We ran DFT-PBEsol on FeAg2Cu in P4/mmm and found that its wavenumber of the lowest-lying optical phonon at the Brillouin zone centre (negative if imaginary) is 91.00 1/cm.